First-principles data

Ti4IrNi3 (P4/mmm) by SCAN (remark: doubtful: it includes the strain energy of another functional's geometry) → heat of formation -0.59 eV per atom
B1 BaTe by rSCAN → heat of formation -2.09 eV per atom [measured: formation enthalpy = -1.397 eV/atom]
Ta<sub>6</sub>ZrC<sub>7</sub> (#71) by LDA (remark: doubtful: it includes the strain energy of another functional's geometry) → heat of formation -0.77 eV per atom
3C-SiC (#216) by PET-MAD-S 1.6+D3(BJ) (machine-learned potential) → heat of formation -0.37 eV per atom [measured: formation enthalpy = -62.7 kJ/mol (3C, 298 K)]
AlTaSe<sub>4</sub> (#109) by LDA (remark: doubtful: it includes the strain energy of another functional's geometry) → heat of formation -0.58 eV per atom
SrHfB4C4 (P4/m, no. 83) by revPBE (remark: doubtful: it includes the strain energy of another functional's geometry) → heat of formation -0.24 eV per atom
VTaO<sub>4</sub> (#30) by r2SCAN (remark: doubtful: it includes the strain energy of another functional's geometry) → heat of formation -2.92 eV per atom
BaCaH<sub>4</sub> (#31) by r2SCAN → heat of formation -0.60 eV per atom
Pb<sub>4</sub>Se<sub>3</sub>Te (#166) by PBEsol → heat of formation -0.49 eV per atom
AuAlF<sub>4</sub> (#65) by PBEsol → heat of formation -2.33 eV per atom
ZrSi<sub>2</sub>N<sub>4</sub> (#11) by optB88-vdW → heat of formation -1.23 eV per atom
ZrHfSi<sub>2</sub> (#47) by PBE (remark: doubtful: it includes the strain energy of another functional's geometry) → heat of formation -0.50 eV per atom